DFT results

ClI₇Li₈ (Fm3̄m)
functional: r2SCAN
average electron effective mass: 0.44 m_0

AgGaSn (R3m)
functional: PBE
average volume per atom: 21.9 Å³/atom

AgPt (P4/mmm)
functional: PET-OMAD-S (machine-learned potential)
arithmetic mean of the Voigt and Reuss shear moduli: 57.24 GPa
VRH-averaged elastic modulus E: 155.4 GPa
Γ-point frequency of the computational cell's topmost phonon branch: 196.3 1/cm
Hill-averaged Poisson ratio: 0.357
longitudinal sound speed in the polycrystalline material: 4.003 km s⁻¹
isotropic aggregate VS: 1.887 km s⁻¹

cubic gallium phosphide, +1.6% equibiaxial strain in (001), other strain components zero
functional: GW (G0W0 from LDA)
calculated Eg (direct): 2.319 eV
measured: unstrained GaP (F-43m): smallest direct gap 2.88 eV (0 K, optical absorption)

AlBNP (P3m1)
functional: GW (G0W0 from PBE)
calculated Eg (direct): 2.372 eV

cesium strontium chloride (CsSrCl₃) (Pm3̄m), cell parameters taken from CsCdCl₃
functional: PBEsol+D3
remark: doubtful
harmonic average of the effective mass of holes over crystal directions: 0.768 m_0

Mo₂Ta (I4/mmm)
functional: PBEsol
remark: without LO-TO splitting
highest optical phonon frequency at Γ: 276 1/cm

AgCuSn₂ (P3̄m1)
functional: r2SCAN
C13: 49.45 GPa
C33: 119.1 GPa
C44: 35.41 GPa
unscreened plasma energy averaged over polarisation directions: 7.561 eV
Drude ħω_p (ab-plane component): 8.128 eV
ħω_p,c: 6.273 eV